Calculations on Fe2Co2PdPtNi2 (space group R3m, no. 160) (superlattice with 1/1 periodicity) with EAM (force field) yield a single-crystal elastic constant C44 of 45.26 GPa.
With DFT-PBE, we obtain for BaCaNCl (space group R3m, no. 160) a single-crystal elastic constant C44 of 20.09 GPa, a maximum phonon frequency at Γ (simulation cell) of 392.2 cm^-1, an isotropic Poisson ratio (VRH) of 0.288, a longitudinal acoustic velocity (polycrystalline average) of 4.375 km s⁻¹, a transverse wave speed c_T in a polycrystalline solid of 2.386 km s⁻¹ and a Θ_D (elastic) of 277.0 K.
Calculations on LiAgGa2O4 (space group P3m1, no. 156) (superlattice with 1/1 periodicity) with SevenNet-0 (machine-learned potential) yield a single-crystal elastic constant C44 of 15.51 GPa, an isotropic Poisson ratio (VRH) of 0.382, a longitudinal acoustic velocity (polycrystalline average) of 4.825 km s⁻¹, a transverse wave speed c_T in a polycrystalline solid of 2.107 km s⁻¹ and a Θ_D (elastic) of 303.5 K.
With SevenNet-0 (machine-learned potential), we obtain for Ba2TiRuO6 (space group P4/mmm, no. 123) a single-crystal elastic constant C44 of 84.69 GPa, a maximum phonon frequency at Γ (simulation cell) of 549.6 cm^-1, an isotropic Poisson ratio (VRH) of 0.286, a longitudinal acoustic velocity (polycrystalline average) of 6.196 km s⁻¹, a transverse wave speed c_T in a polycrystalline solid of 3.394 km s⁻¹ and a Θ_D (elastic) of 476.0 K.